Simulation summary

CeCl₂F₆ (Cm) was studied in r2SCAN+rVV10, where its field gradient Vzz at Cl equals 75.45 10²¹ V/m², its asymmetry η of the gradient at Cl equals 0.01, its quadrupole resonance frequency of ³⁵Cl equals 74.53 MHz and its quadrupole coupling of ³⁵Cl equals 149.06 MHz. Within r²SCAN, S₂Cl₂I₂ (C2/c) is found to have a field gradient Vzz at Cl of 37.90 10²¹ V/m², an asymmetry η of the gradient at Cl of 0.09, a quadrupole resonance frequency of ³⁵Cl of 37.49 MHz and a quadrupole coupling of ³⁵Cl of 74.87 MHz. Within r2SCAN+D4, Te₂Cl (C2/m) is found to have a field gradient Vzz at Cl of -7.97 10²¹ V/m², an asymmetry η of the gradient at Cl of 0.35, a quadrupole resonance frequency of ³⁵Cl of 8.03 MHz and a quadrupole coupling of ³⁵Cl of 15.75 MHz.